Task: estimate the r²SCAN+U result for the (31-1) face of Hg2Ni3O8 (space group #12) (no spin).
Answer: surface energy γ 1.14 J/m^2

Task: estimate the r2SCAN result for the (211) face of Li2Ti3Pd2AuIn2Al (space group #119) (remark: may be polar).
Answer: surface energy γ 1.65 J/m^2

Task: estimate the r2SCAN result for the (114) face of TaBO4 (tantalum borate) (space group #88).
Answer: surface energy γ 0.66 J/m^2

Q: What does r²SCAN+U give for the (120) face of perovskite manganese titanate?
A: The surface energy γ is 1.18 J/m^2.